Computed values

With DFT-r2SCAN, we obtain for the neutral O vacancy (site 1 of 6) in Zn5MgO6 in P3m1 (36-atom supercell, elemental reference states) (remark: doubtful: it includes the strain energy of another functional's geometry) a formation energy of 4.21 eV.
With PET-OMat-S (machine-learned potential), we obtain for SnCdSb2 in R3m a shear modulus (VRH average) of 10.03 GPa, an E_VRH of 27.44 GPa, an elastic tensor component C11 of 55.28 GPa, an elastic tensor component C12 of 36.25 GPa, an elastic tensor component C13 of 20.57 GPa and an elastic tensor component C33 of 50.54 GPa.
Calculations on a Ge substitutional on In in BiIn in P4/nmm (12.5% Ge doping) with DFT-PBEsol yield a cell parameter a of 4.912 Å, a unit-cell parameter c of 4.779 Å, an average nearest-neighbor distance at the 12-coordinate dopant site of 3.411 Å and an atomic volume change ΔΩ/Ω0 of -1.070 %.
Calculations on the (11-20) surface of SnMgAs2 in R3m (slab thickness = 4.3 Å) with DFT-PBEsol yield a surface energy σ of 0.46 J/m².
Calculations on the (11-20) surface of CoAgAs4 in R-3m (8.4 Å film) with DFT-PBE yield a work function Φ of 4.62 eV.
In experiments on GaP (zinc-blende, F-43m), the surface energy is 1.9 J/m² ((110) face). Calculations on the (10-10) surface of hexagonal GaP (slab thickness = 10.0 Å) with DFT-r2SCAN yield a surface energy σ of 0.78 J/m².
As measured, PbTe (Fm-3m) has an ionisation energy of 5 eV (sum of gap and electron affinity). With DFT-HSE06, we obtain for the (110) surface of rock-salt PbTe (slab thickness = 11.5 Å) an ionization potential (IP) of 4.70 eV.
With PET-OMAD-S (machine-learned potential), we obtain for the (11-20) surface of WC-type MoP (slab thickness = 6.4 Å) a surface energy σ of 2.52 J/m².
In the lab, KCl (Fm-3m) shows an electron affinity of 0.4 eV. With HSE06@PBE, we obtain for the (110) surface of B2 KCl (slab thickness = 10.8 Å) an electron affinity of 1.13 eV.
Calculations on a Mg substitutional on Al (site 1 of 2) in AlGa2As3 in P1 (1/4 substitution) with optB88-vdW (remark: doubtful: it includes the strain energy of another functional's geometry) yield a substitutional energy of 0.76 eV.
With HSEsol, we obtain for neutral Sn on the Mg site in Sn3MgO4 in I4mm (supercell size: 32 atoms) a calculated largest spacing between adjacent energy levels near the Fermi level of 1.567 eV and a calculated electronic gap between occupied and empty levels of 1.567 eV.
With DFT-PBEsol, we obtain for the (001) surface of Al2Ga2SiO8 in C2/m (slab thickness = 14.9 Å) an electron affinity of 4.87 eV.
Calculations on YLuO3 in C2/m with TPSS yield a calculated bandgap of 4.08 eV.
Calculations on Nb2CN in C2/m with RPBE yield a density of states within about 0.4 eV of the Fermi energy of 0.375 states/eV per atom.
Calculations on the (11-20) surface of Zn4MnSe5 in R3m (slab thickness = 8.2 Å) with AM05 yield an ionization potential (IP) of 4.98 eV.
With r2SCAN0, we obtain for AlAgRbKF6 in F-43m a calculated largest spacing between adjacent energy levels near the Fermi level of 6.377 eV and a calculated electronic gap between occupied and empty levels of 6.377 eV.
Calculations on an atomically thin sheet of BiInSb4Se6Te3 with PBE+D3(BJ) (remark: doubtful) yield an ionization potential (IP) of 5.39 eV.
With HSE06@PBE, we obtain for the (010) surface of AlGaInP3 in Cm (slab thickness = 7.9 Å) an electron affinity of 3.84 eV.
Calculations on a neutral Si-on-Sn antisite (site 2 of 3) in Sn3Si3N8 in Pm (28-atom cell) with LAK yield a calculated largest spacing between adjacent energy levels near the Fermi level of 2.354 eV and a calculated electronic gap between occupied and empty levels of 2.354 eV.
With DFT (LDA), we obtain for the (110) surface of MnMgK2F6 in C2/m (slab thickness = 9.3 Å) (remark: doubtful: it includes the strain energy of another functional's geometry) a surface energy σ of 0.59 J/m².
With DFT-PBE, we obtain for the (0001) surface of C40 TaGe2 (slab thickness = 11.2 Å) a work function Φ of 4.35 eV.
With DFT-PBEsol, we obtain for the (010) surface of Pb2ZrTiO6 in Amm2 (16.0 Å film) an ionization potential (IP) of 5.48 eV.
With DFT-PBEsol, we obtain for A-type Lu2O3 in P-3m1 a directional harmonic mean hole mass ⟨1/mh*⟩⁻¹ of 0.845 m_0 and a Γ-point frequency of the computational cell's topmost phonon branch of 614.4 1/cm.
Calculations on the neutral Zr vacancy in D019 Ni3Zr (24-atom supercell, Ni-rich conditions) with AM05 (remark: doubtful: it includes the strain energy of another functional's geometry) yield a formation energy of 3.45 eV.
With PET-OMAD-S (machine-learned potential), we obtain for HfGeSi4N8 in R3m an elastic-constant Debye temperature TD of 850.3 K.
With DFT-HSE06, we obtain for the (010) surface of Sr3P4 in Fdd2 (slab thickness = 8.6 Å) an ionization potential (IP) of 3.50 eV.
With PBEsol+D3(BJ), we obtain for an Au substitutional on Mg (site 3 of 5) in ZnMg5O6 in Amm2 (1/20 substitution) a net spin magnetic moment per cell of 1 μB and a largest on-site spin moment of 0.425 μB.
With DFT (LDA), we obtain for an atomically thin sheet of α-HgI2 (thickness of 3 layers) an ionization potential (IP) of 5.84 eV.
Calculations on In3NPAs in Imm2 with SevenNet-0 (machine-learned potential) yield a shear modulus (VRH average) of 18.19 GPa, an E_VRH of 49.59 GPa, an isotropic Poisson ratio (VRH) of 0.363, a Vickers hardness predicted by an empirical model of 2.746 GPa, a polycrystalline P-wave velocity of 3.941 km s⁻¹ and a transverse sound velocity vt of the polycrystalline aggregate of 1.825 km s⁻¹.
Calculations on the (100) surface of Al2Ga in C2/m (slab thickness = 7.0 Å) with DFT-PBEsol (remark: doubtful) yield a density of states within about 0.2 eV of the Fermi energy of 0.361 states/eV per atom.
Calculations on an atomically thin sheet of Sn2SSe3 in P2_1/m (1 layer thick) with PBEsol+D3(BJ) (remark: doubtful) yield an electron affinity of 5.37 eV.
With DFT-PBE, we obtain for the (010) surface of anticotunnite Na2S (slab thickness = 10.8 Å) an ionization potential (IP) of 4.11 eV.